Calculated properties

r²SCAN+U run on monoclinic Ca4MgNi3O24Si8 (C2) finished: C46 = 2.1 GPa